Computed values

1. gas-phase dissociative ionization e⁻ + RhCp(C2H4)(CO) → Rh(C2H4)(CO)⁺ + Cp + 2 e⁻: PBE0-D3(BJ)//ωB97X-D3(BJ) (remark: not checked against measurements; a ground state's spin is unsure) E_th (thermochemical, 0 K) 10.81 eV